{"compound": "an extra Li atom in amorphous In2O3", "system": "charge +1, mean over cells' lowest sites", "method": "r2SCAN", "remark": "a learned potential made the glass", "Li Bader charge [e]": 0.88, "total spin moment M_tot [Bohr magnetons]": 0}
{"compound": "gas-phase oxidative addition Rh(C2H4)Cp + CH3OH → RhH(C2H4)(CH3O)Cp", "method": "PBE0-D3(BJ)//ωB97X-D3(BJ)", "remark": "the same calculation in ωB97M-V missed its lab check on activation energies", "enthalpic barrier at 298 K from infinitely separated reactants along the singlet reaction path [kJ mol⁻¹]": 17.9}
{"compound": "first intermediate in the aqueous cleavage of the Si-O bond of SiF3-OSiH3 (a cluster model of SiO2) by water (helped by NH3)", "system": "3 further explicit waters, etchant at 1 mol/L, associative path; at this point: adduct", "method": "B3LYP-D4/C-PCM", "Si–O distance to the leaving group [Å]": 1.647}
{"compound": "amorphous Ga-Zn-O with Ga:Zn = 1:2", "system": "Zn atom (neighbours O at 1.91, 1.91, 1.99 and 2.13 Å; H at 1.87 Å; nearest metal Zn at 2.98 Å; 1.87 Å from the defect) at interstitial H (charge 0; as H on metal; nearest metals Zn at 1.7 Å, Zn at 1.8 Å, Zn at 1.9 Å, Zn at 2.8 Å and Zn at 3.5 Å)", "method": "HSE06 on r²SCAN geometries", "remark": "a learned potential made the glass; the structure isn't a minimum in HSE06; the isotropic part lacks core polarization; this form is never the stable one in HSE06", "A_iso(⁶⁷Zn) [MHz]": -22.6, "⁶⁷Zn hyperfine principal value (smallest in magnitude) [MHz]": -14.0, "principal ⁶⁷Zn HFCC (middle in magnitude) [MHz]": -23.4, "⁶⁷Zn HFC tensor principal value of greatest magnitude [MHz]": -30.2}
{"compound": "gaseous S2F10", "system": "name: disulfur decafluoride", "method": "ωB97M-V//ωB97X-D3(BJ)", "remark": "not checked against measurements", "VEA [eV]": 1.31, "anion VDE [eV]": 4.85}
{"compound": "sinoite (disilicon dinitride oxide)", "system": "point defect Zn_Si, charge 0, spin 1, about C1 symmetry, nucleus: Zn with 1 O at 1.82 Å and 3 N at 1.92 to 1.99 Å, part of the defect, 1.95 Å from the atom with the most spin", "method": "PBEsol on HSE06 geometries", "remark": "the isotropic part lacks core polarization", "isotropic hyperfine coupling constant of ⁶⁷Zn [MHz]": -16.1, "axial hyperfine parameter b(⁶⁷Zn) (where A∥ = a + 2b) [MHz]": 2.89}
{"compound": "two-atom system of uncharged Xe and Lu in free space", "system": "vs. E_cm, classical scattering on the repulsive part of V(r), lowest state found", "method": "scalar-relativistic ωB97M-V", "remark": "not checked against measurements", "momentum-transport cross section for collisions at 100 eV [Å²]": 6.03, "momentum-transport cross section for collisions at 300 eV [Å²]": 3.74, "momentum-transport cross section for collisions at 1000 eV [Å²]": 2.09, "momentum-transport cross section for collisions at 3000 eV [Å²]": 1.17}
{"compound": "a-Si3N4 with 4.3 NH2/nm² and 4.3 NH/nm²", "system": "tetrakis(dimethylamido)titanium adsorbed on a full inhibitor layer of acetic acid (bound by AcOH + NH2* → C2H3O2* + NH3; 4.3 per nm²), less one molecule per cell,, 10 Pa gas pressure, 1.16 nm² cell", "method": "transition-state theory on r²SCAN+rVV10", "remark": "not checked against measurements; one patch of a glass that a learned potential made; the slab has a lower form; with estimated vibrations", "base-10 logarithm of the equilibrium fractional coverage of the intact adsorbate at 250 °C, without reactions": -7.3}
{"compound": "Ir (fcc) sigma-3 (111)[1-10] symmetric tilt grain boundary containing N", "system": "energetically preferred site, 0.77 nm² of boundary area per solute atom", "method": "r2SCAN", "closest N-Ir separation at the solute atom [Å]": 1.90, "Bader charge of the N solute [e]": -0.93, "Voronoi volume V_V of solute N [Å^3]": 10.3}
{"compound": "short-circuited WN(0001)/Hf0.5Zr0.5O2(001)/WN(0001) capacitor with a polar Pca2_1 film and W-terminated electrodes", "system": "8-cation-layer film, cation-ordered, WN electrodes (NiAs structure) strained to the film's lattice, monodomain, sharp interfaces, polarization referenced to the cubic fluorite phase", "method": "self-consistent HSE06 on r²SCAN+rVV10 geometries", "remark": "not checked against measurements; the electrode is strained by up to 7.2%; a hybrid is unreliable in the metal", "E_z in the film (+z along the out-of-plane polarization) [MV/cm]": 0.0}
{"compound": "cleavage of the Si–O bond by HCl in water for the Si(OH)3-OSiH3 cluster model of SiO2", "system": "3 additional explicit water molecules, 1 M preassociated etchant, associative pathway", "method": "ωB97M-V/SMD//B3LYP-D4", "remark": "this method missed its lab check; the change with temperature is unreliable", "free energy of activation ΔG_act (80 °C, max. rise from reactants or any prior minimum) [kJ mol⁻¹]": 94.8, "log₁₀(k_TST/s⁻¹) per bond (80 °C, [preassociated etchant] = 1 M)": -1.2}
{"compound": "tetragonal (P42/nmc) HfO2 co-doped with 3.12 at.% La and 3.12 at.% Ta (cation basis)", "system": "fully relaxed Hf30LaTaO64 supercell, one special quasi-random structure", "method": "r²SCAN+rVV10", "remark": "the tetragonal cell is distorted, and is tetragonal only on average", "average Born effective charge of La [e]": 4.23, "average Born effective charge of Hf [e]": 5.25, "average Born effective charge of Ta [e]": 6.13, "average Born effective charge of O [e]": -2.62}
{"compound": "4H-silicon carbide", "system": "V_Si-O_C complex, ground-state configuration in each charge state", "method": "DD-r²SCAN", "remark": "not checked against measurements", "relaxation volume (charge state +1, electron reservoir at the VBM) [Å^3]": 0.4, "defect relaxation volume in charge state +1 at E_F = E_CBM [Å^3]": 0.9, "sensitivity of the defect formation energy to biaxial tensile strain in the (001) plane, charge state +1, electron chemical potential at the VBM [meV/%]": -73, "lowest slope of formation energy vs. tensile strain among defect orientations, uniaxial stress along [100], charge +1, Fermi level at the valence band maximum [meV/%]": -59, "formation energy change per unit tensile strain under [100] uniaxial stress, highest value over orientations, q = +1, E_F at the valence band maximum [meV/%]": 31}
{"compound": "Si(100)-(2×1), with one NH2 and one H on each dimer, and every NH2 on the same side of the row", "system": "band of the symmetric Si-C stretch of CH3 bonded to Si (mixed with the bend of NH bonded to two Si; one mode per cell) at the reacting site after the step N-H* + SiMe3(NMe2) → N-SiMe3* + HNMe2, 1.2 nm² cell", "method": "rev-vdW-DF2", "remark": "not checked against measurements; the product may have lower forms", "IR intensity per cell with the field normal to the surface [km/mol]": 0.2}
{"compound": "gas-phase dissociative electron attachment e⁻ + SiH2(OMe2) → SiH2⁻ + Me2O", "method": "CCSD(T)//ωB97X-D3(BJ)", "remark": "not checked against measurements", "thermochemical onset at 0 K [eV]": -0.24}
{"compound": "dried a-SiO2 slab with a free OH coverage of 1.4 nm⁻² and strained Si exposed at the surface", "system": "N atom (in C6H16HfN2; bonded to 2 C and Hf, and to Si of the surface) of reacted Hf(NEtMe)4 (split into C6H16HfN2 (on O and Si) and 2 × C3H8N (on Si)), θ = 0.69 nm⁻²", "method": "PBEsol ΔSCF on r²SCAN+rVV10 geometries", "remark": "not checked against measurements; one small patch, and a learned potential made the glass; the surface is metastable, as it has a lower form; other products may be lower", "E_B(N 1s) − E_B(N 1s of N bonded to 2 C and one Hf in gaseous TEMAH) [eV]": 1.69}